* MgLu$_2$O$_4$ (Imma, orthorhombic): DFT-PBEsol Debye temperature derived from elastic moduli 363.5 K